Relaxed structures from a DFT study of interstitial C near the interface of SiO2 on the polar faces of 4H-SiC (model 3)

They can include metastable forms and reference structures, such as a clean host or a free molecule. Learned potentials proposed many of the starting structures, and made any amorphous part.

A periodic cell (C183H16O124Si238, net moment 2 μB), relaxed in HSE06:
561
Lattice="10.6704 11.089 0 -11.524 11.089 0 -0.2774 0.1456 26.3739" pbc="T T T"
C 4.163 4.458 0.522
C 3.281 7.479 0.556
C 3.688 15.571 0.622
C 2.85 18.558 0.593
C 1.963 2.174 0.74
C -0.967 3.008 0.739
C 1.157 5.207 0.703
C -5.581 9.622 0.687
C 5.507 9.646 0.68
C -3.483 11.859 0.681
C 7.609 11.875 0.674
C -6.478 12.589 0.686
C 4.603 12.608 0.721
C -1.385 14.09 0.738
C -4.367 14.839 0.655
C 6.703 14.844 0.697
C -1.811 5.957 0.78
C -4.788 6.695 0.775
C 6.317 6.705 0.756
C 0.334 8.169 0.777
C -2.579 8.969 0.822
C 8.513 8.97 0.822
C -8.681 10.402 0.832
C 2.416 10.412 0.828
C -11.484 11.138 0.75
C -0.384 11.134 0.758
C 1.532 13.266 0.762
C 0.727 16.303 0.757
C -2.224 17.049 0.801
C -0.092 19.255 0.797
Si 2.904 5.695 1.157
Si -7.792 13.82 1.2
Si 0.731 3.494 1.334
Si -2.25 4.237 1.333
Si -0.111 6.446 1.331
Si -6.087 7.924 1.312
Si 5.01 7.936 1.292
Si 2.033 8.658 1.345
Si -6.902 10.866 1.279
Si 4.186 10.879 1.298
Si -1.746 12.343 1.285
Si 9.347 12.349 1.282
Si -4.775 13.103 1.301
Si 6.311 13.108 1.324
Si 3.286 13.831 1.256
Si -2.664 15.321 1.322
Si -5.658 16.052 1.273
Si 5.416 16.06 1.32
Si 2.437 16.819 1.278
Si -3.071 7.194 1.354
Si -0.863 9.437 1.418
Si -3.917 10.167 1.377
Si 7.177 10.178 1.367
Si 0.304 14.58 1.351
Si -0.531 17.54 1.376
Si -3.493 18.286 1.355
Si 1.605 19.739 1.373
Si -1.294 20.53 1.411
Si -9.893 11.627 1.62
Si 1.202 11.626 1.631
C 2.966 5.649 3.016
C -7.781 13.821 3.134
C 0.754 3.499 3.23
C -2.237 4.237 3.228
C -0.094 6.456 3.216
C -3.08 7.208 3.236
C -6.091 7.929 3.205
C 5.006 7.933 3.196
C 2.037 8.653 3.235
C -3.928 10.15 3.246
C 7.164 10.158 3.24
C -6.922 10.869 3.193
C 4.163 10.875 3.213
C -1.789 12.357 3.206
C 9.304 12.363 3.204
C -4.785 13.096 3.19
C 6.301 13.104 3.211
C 3.295 13.844 3.179
C 0.324 14.584 3.239
C -2.657 15.315 3.214
C -5.638 16.045 3.166
C 5.429 16.061 3.207
C 2.456 16.815 3.187
C -3.508 18.299 3.236
C -0.919 9.419 3.299
C -0.525 17.547 3.257
C 1.612 19.75 3.26
C -1.348 20.513 3.286
C -9.907 11.628 3.41
C 1.189 11.625 3.419
Si 1.691 6.854 3.629
Si 2.487 3.973 3.786
Si -3.523 5.472 3.844
Si 4.608 6.186 3.787
Si 6.718 8.426 3.846
Si -5.22 11.376 3.843
Si -3.078 13.591 3.835
Si 8.015 13.598 3.841
Si -6.074 14.327 3.8
Si 5.009 14.338 3.829
Si 2.032 15.087 3.837
Si -3.934 16.551 3.828
Si 4.153 17.297 3.84
Si 0.314 1.793 3.904
Si -0.518 4.75 3.864
Si -1.369 7.691 3.887
Si -4.38 8.423 3.853
Si 3.725 9.149 3.867
Si -7.356 9.158 3.862
Si -2.219 10.648 3.88
Si 8.877 10.651 3.873
Si 5.87 11.379 3.852
Si -8.169 12.118 3.873
Si 2.915 12.132 3.896
Si -0.114 12.882 3.913
Si -0.954 15.823 3.863
Si 1.182 18.031 3.874
Si -1.8 18.784 3.88
Si 0.339 20.972 3.943
Si 0.768 9.876 3.96
C 1.997 6.55 5.351
C 2.51 3.887 5.702
C -3.534 5.477 5.741
C 4.691 6.172 5.697
C -4.424 8.437 5.746
C 6.708 8.428 5.739
C -5.229 11.377 5.737
C 5.867 11.382 5.745
C -3.085 13.603 5.733
C 8.008 13.605 5.739
C -6.064 14.324 5.705
C 5.013 14.343 5.727
C 2.035 15.094 5.74
C -3.909 16.554 5.724
C 4.152 17.301 5.736
C 0.317 1.796 5.782
C -0.522 4.775 5.769
C -1.5 7.737 5.777
C -7.374 9.161 5.756
C 3.702 9.168 5.773
C 0.71 10.024 5.833
C -2.25 10.664 5.77
C 8.861 10.651 5.764
C -8.186 12.091 5.76
C 2.897 12.145 5.782
C -0.123 12.921 5.79
C -0.946 15.842 5.755
C 1.179 18.043 5.766
C -1.81 18.792 5.769
C 0.324 20.992 5.816
C 1.186 7.37 6.071
Si 3.069 5.537 6.341
Si -4.792 13.099 6.343
Si -5.596 16.042 6.336
Si 0.773 3.524 6.375
Si -2.241 4.247 6.362
Si -3.165 7.214 6.378
Si -6.11 7.933 6.376
Si 4.999 7.918 6.362
Si -0.985 9.443 6.42
Si -3.956 10.149 6.372
Si 7.15 10.146 6.369
Si -6.925 10.87 6.38
Si 4.166 10.9 6.39
Si -9.915 11.641 6.397
Si 1.163 11.717 6.418
Si -1.816 12.385 6.386
Si 9.285 12.376 6.381
Si 6.294 13.111 6.353
Si -7.751 13.794 6.357
Si 3.314 13.87 6.377
Si 0.329 14.628 6.39
Si -2.642 15.33 6.354
Si 5.429 16.069 6.356
Si 2.454 16.813 6.38
Si -0.528 17.564 6.388
Si -3.52 18.288 6.36
Si 1.602 19.76 6.41
Si -1.388 20.509 6.41
Si -0.316 6.509 6.502
Si 1.989 8.892 6.529
C -2.237 4.251 8.245
C 2.875 5.728 8.22
C 5.002 7.932 8.249
C -4.803 13.104 8.227
C 6.289 13.11 8.234
C -7.787 13.852 8.24
C -2.652 15.338 8.236
C -5.657 16.068 8.225
C 5.427 16.076 8.242
C -3.516 18.293 8.243
C 0.76 3.517 8.264
C -3.11 7.205 8.265
C -6.103 7.934 8.265
C -0.965 9.428 8.312
C -3.949 10.14 8.26
C 7.15 10.141 8.255
C -6.938 10.887 8.262
C 4.156 10.901 8.273
C -9.922 11.646 8.291
C 1.172 11.669 8.315
C -1.812 12.374 8.261
C 9.285 12.373 8.256
C 3.302 13.868 8.258
C 0.33 14.616 8.279
C 2.448 16.818 8.27
C -0.523 17.572 8.278
C 1.599 19.767 8.299
C -1.386 20.513 8.299
C -0.153 6.476 8.359
C 2.029 8.737 8.382
Si -4.366 14.838 8.83
Si 6.72 14.842 8.838
Si 2.04 2.284 8.909
Si -0.955 3.008 8.87
Si 4.152 4.485 8.875
Si 1.166 5.244 8.895
Si -1.844 5.975 8.93
Si -4.809 6.715 8.879
Si 6.303 6.711 8.856
Si 3.297 7.45 8.905
Si -2.667 8.917 8.929
Si 8.437 8.917 8.915
Si -5.66 9.656 8.887
Si 5.437 9.659 8.88
Si -8.644 10.404 8.914
Si -0.54 11.157 8.94
Si 10.558 11.151 8.926
Si -3.518 11.87 8.862
Si 7.577 11.872 8.859
Si -6.519 12.62 8.868
Si 4.574 12.633 8.876
Si 1.608 13.39 8.932
Si -1.379 14.097 8.877
Si 3.718 15.583 8.893
Si 0.746 16.338 8.916
Si -2.229 17.071 8.876
Si 2.868 18.532 8.927
Si -0.106 19.291 8.945
Si 0.31 8.212 8.976
Si 2.457 10.447 8.968
C -0.955 2.999 10.749
C -3.944 3.757 10.7
C -3.526 11.859 10.732
C 7.57 11.861 10.729
C -6.535 12.625 10.749
C -4.367 14.844 10.691
C -5.214 17.807 10.732
C -0.121 0.07 10.834
C 4.137 4.493 10.765
C 1.17 5.25 10.799
C -1.805 5.984 10.798
C -4.794 6.719 10.753
C 3.288 7.436 10.819
C -2.651 8.906 10.842
C -5.662 9.651 10.77
C 5.433 9.654 10.764
C -8.648 10.411 10.807
C 2.45 10.431 10.845
C -0.547 11.161 10.85
C 4.561 12.631 10.758
C -9.484 13.383 10.817
C 1.612 13.391 10.837
C -1.38 14.085 10.753
C 3.709 15.585 10.784
C 0.741 16.339 10.814
C -2.212 17.077 10.759
C 2.861 18.527 10.834
C -3.076 19.997 10.826
C 0.324 8.22 10.885
C -0.098 19.305 10.863
Si -2.228 4.245 11.319
Si -5.233 4.989 11.307
Si -4.808 13.112 11.274
Si 6.289 13.114 11.279
Si -2.649 15.34 11.301
Si -5.656 16.078 11.289
Si 0.733 3.524 11.401
Si -6.086 7.923 11.393
Si 5.014 7.921 11.377
Si -3.951 10.142 11.387
Si 7.147 10.141 11.378
Si -6.932 10.895 11.388
Si 4.169 10.902 11.4
Si -9.924 11.655 11.43
Si -1.866 12.388 11.429
Si 9.233 12.387 11.421
Si 0.303 14.615 11.414
Si -3.509 18.251 11.425
Si 2.863 5.708 11.464
Si -0.098 6.483 11.466
Si -3.092 7.164 11.453
Si -9.057 8.704 11.49
Si 2.043 8.707 11.495
Si -0.959 9.446 11.526
Si 1.169 11.665 11.454
Si -7.769 13.872 11.458
Si 3.328 13.876 11.474
Si 2.436 16.798 11.478
Si -0.522 17.575 11.461
Si -1.383 20.533 11.508
C -2.195 4.258 13.137
C -5.248 4.994 13.119
C -4.815 13.093 13.082
C 6.283 13.092 13.087
C -2.623 15.353 13.121
C -5.676 16.085 13.102
C 5.021 7.889 13.25
C 0.703 3.53 13.281
C -6.078 7.889 13.264
C -3.965 10.117 13.261
C 7.135 10.116 13.25
C -6.912 10.892 13.27
C 4.188 10.893 13.279
C -9.924 11.69 13.311
C 1.17 11.694 13.332
C 9.177 12.399 13.345
C 0.273 14.62 13.292
C -3.504 18.202 13.348
C 2.858 5.685 13.422
C -0.068 6.496 13.383
C -3.08 7.114 13.373
C -9.023 8.734 13.424
C 2.078 8.733 13.429
C -1.924 12.401 13.354
C -7.734 13.88 13.436
C 3.363 13.882 13.45
C 2.43 16.775 13.436
C -0.496 17.589 13.379
C -0.949 9.471 13.483
C -1.377 20.559 13.465
Si 0.232 1.808 13.829
Si 4.626 6.147 13.845
Si -4.366 8.36 13.844
Si 6.734 8.358 13.825
Si -5.205 11.432 13.768
Si 5.894 11.429 13.766
Si -0.199 12.899 13.844
Si -3.252 13.756 13.846
Si -2.823 2.66 13.855
Si -0.588 4.77 13.887
Si -3.569 5.269 13.878
Si -8.17 12.123 13.907
Si 2.929 12.125 13.919
Si -5.882 14.4 13.87
Si 5.216 14.397 13.882
Si -1.02 15.862 13.882
Si -3.997 16.363 13.86
Si 4.199 17.235 13.861
Si 2.383 3.923 14.026
Si 1.645 7.006 14.03
Si -1.389 7.692 14.015
Si -7.248 9.171 13.959
Si 3.853 9.169 13.958
Si -2.328 10.67 13.996
Si 8.772 10.669 13.985
Si 1.954 15.012 14.038
Si 1.217 18.098 14.034
Si -1.819 18.783 14.002
Si -10.299 10.006 14.055
Si 0.802 10.006 14.07
C -3.944 3.733 15.097
C -4.372 14.832 15.083
O 0.084 1.884 15.44
O 6.708 8.256 15.449
O 6.022 11.648 15.379
O -5.07 11.661 15.382
O -0.887 4.845 15.52
O -6.244 5.94 15.47
O 4.85 5.947 15.455
H -1.402 7.66 15.497
O -4.4 8.261 15.467
O -8.112 11.939 15.529
O 2.992 11.946 15.54
O -0.352 12.972 15.454
O -1.328 15.932 15.511
H -1.843 18.757 15.484
O 4.233 9.143 15.586
O -6.874 9.153 15.588
O -2.646 10.676 15.628
O 8.456 10.683 15.618
O 2.046 3.644 15.658
O 1.768 7.201 15.666
O -10.098 10.26 15.699
O 1.013 10.257 15.713
O 1.613 14.731 15.668
O 1.343 18.301 15.671
H -3.942 3.726 16.181
H -4.37 14.829 16.167
Si -3.99 11.104 16.447
Si 7.11 11.102 16.438
Si 1.011 2.659 16.504
Si 5.557 8.744 16.476
Si -5.556 8.75 16.485
Si 0.576 13.749 16.515
Si -9.138 11.266 16.58
Si 1.967 11.272 16.592
Si -0.576 4.894 17.104
Si 4.715 6.049 17.05
Si -1.018 15.986 17.094
Si 4.281 17.137 17.065
Si 1.869 6.766 17.221
Si 1.434 17.853 17.223
O 6.307 9.947 17.262
O -4.809 9.957 17.268
O -9.826 12.547 17.319
O 1.268 12.549 17.329
O 7.476 12.291 17.446
O 0.008 3.439 17.503
O 0.6 5.878 17.502
O 3.184 5.887 17.476
O -5.894 7.535 17.495
O 5.226 7.53 17.487
O -3.596 12.278 17.463
O -0.43 14.535 17.505
O 0.156 16.974 17.486
O 2.746 16.966 17.478
O -8.397 10.532 17.798
O 2.726 10.552 17.807
O -6.012 15.946 17.765
O 5.081 15.953 17.794
O -1.755 5.498 18.039
O -2.203 16.598 18.017
O 1.836 7.864 18.406
O 1.401 18.936 18.423
Si 7.183 12.749 18.943
Si -3.905 12.758 18.951
O -4.476 14.267 18.973
O 6.631 14.266 18.996
Si -5.79 15.184 19.168
Si 5.322 15.194 19.197
O -0.57 7.662 19.421
Si -8.521 10.531 19.411
Si 2.607 10.538 19.42
Si -1.892 17.361 19.442
O -1.009 18.737 19.435
Si -1.463 6.293 19.45
O -7.043 14.249 19.582
O 4.069 14.27 19.636
Si 0.928 8.23 19.709
O -4.976 11.777 19.678
O 6.101 11.778 19.671
Si 0.49 19.304 19.724
O -9.936 9.825 19.837
O 1.185 9.837 19.834
O 8.582 12.643 19.75
O -2.519 12.715 19.786
O -7.264 9.626 19.905
O 3.862 9.619 19.9
O -2.916 6.731 19.98
O -8.463 12.029 20.036
O -3.337 17.762 20.02
O 2.669 12.031 20.061
O -5.075 5.227 20.323
O -5.538 16.298 20.306
O -1.093 16.254 20.332
O -0.704 5.213 20.402
O -5.224 7.88 20.493
O 5.896 7.852 20.538
Si -7.674 13.271 20.719
Si -4.311 6.578 20.764
Si 3.444 13.273 20.762
Si -4.742 17.615 20.791
Si -6.32 8.946 21.025
Si 4.798 8.938 21.03
O 1.374 7.632 21.157
O 0.944 18.71 21.172
Si -5.241 11.702 21.285
Si 5.869 11.695 21.284
Si 8.663 12.715 21.355
Si -2.474 12.803 21.393
O -6.502 12.638 21.642
O -5.513 10.171 21.732
O 5.607 10.164 21.73
O 4.622 12.635 21.673
O -8.604 14.159 21.686
O -1.57 3.1 21.776
Si -0.728 4.463 21.83
O 2.517 14.14 21.753
O -2.109 14.302 21.831
Si -1.149 15.596 21.804
O -7.278 8.138 22.034
O 3.819 8.158 22.038
O 9.69 11.646 21.98
O -1.405 11.775 22.02
O -3.926 12.348 21.973
O 7.199 12.325 21.954
O 2.824 5.72 22.067
O 2.383 16.785 22.091
O -3.966 6.416 22.338
Si 2.485 7.292 22.283
Si 2.059 18.362 22.295
O 0.726 4.184 22.442
O 0.283 15.225 22.416
O -4.407 17.388 22.364
Si 2.33 4.27 22.583
Si 1.881 15.34 22.618
O -1.834 16.701 22.746
O -1.512 5.413 22.848
O 8.811 9.546 23.278
O -2.353 9.669 23.282
Si -2.866 6.002 23.434
Si 9.513 10.997 23.441
Si -3.244 17.028 23.418
Si -1.596 11.089 23.462
O 2.032 7.61 23.841
O 1.622 18.664 23.863
O 2.787 4.169 24.146
O -11.216 11.032 24.118
O -0.126 11.054 24.126
O -2.359 7.292 24.245
O 2.267 15.27 24.205
O -2.945 18.298 24.348
Si -3.003 8.733 24.43
O 8.579 11.835 24.445
O -3.616 15.859 24.445
Si -3.46 19.795 24.441
O -3.475 5.029 24.542
O 6.457 8.686 24.515
O -2.493 11.951 24.482
O -6.147 15.319 24.534
O -4.603 8.565 24.557
O 4.088 6.422 24.731
O -7.098 9.06 24.695
O 3.966 9.134 24.68
O -5.097 11.035 24.674
O 5.917 11.168 24.694
O -4.48 13.451 24.681
O 6.841 13.569 24.672
O 4.811 15.101 24.653
O 3.669 17.446 24.774
Si 3.98 4.828 25.045
Si 3.184 7.746 25.029
Si -7.903 7.691 25.058
Si 3.479 15.867 25.125
Si -5.679 9.621 25.212
Si 5.378 9.715 25.197
Si -3.934 12.05 25.207
Si 7.173 12.094 25.193
Si -4.719 14.942 25.171
Si 6.314 14.966 25.222
Si -10.7 11.481 25.569
Si 0.398 11.494 25.578
O 1.357 1.965 25.716
O 0.935 13.064 25.735
O -2.532 9.407 25.812
O 8.568 9.377 25.812
O -9.349 10.555 25.799
O 1.754 10.573 25.795
H -1.218 3.179 26.015
H 0.781 5.322 25.982
H 6.061 6.868 26.035
H -6.735 12.705 25.963
H 4.328 12.736 25.997
H -1.622 14.258 26.015
H 0.397 16.44 26.033
H -2.085 6.113 26.065
H -5.047 6.836 26.056
H 0.043 8.345 26.055
H -2.471 17.215 26.086
H -0.374 19.412 26.074
